Computed values

Formula, Space group, System, Functional, Mean distance to the nearest neighbour [Å], Distance between the film's outermost nuclei [Å], Shortest distance between two atoms [Å]
Ba2N, R-3m, "(11-20) surface, 5.9 Å film", DFT (PBEsol), 2.477, 4.153, 2.407